SnAuBiTe3 (P2_1/m) by r2SCAN+rVV10 => electron mass (at 3° from the normal to the bc plane) 0.21 m_e, electron mass (along b) 0.23 m_e, electron mass (at 3° from c) 0.30 m_e
RhAgLi2Br6 (R3) by r2SCAN => electron mass (in the ab plane) 1.9 m_e, electron mass (along c) 1.2 m_e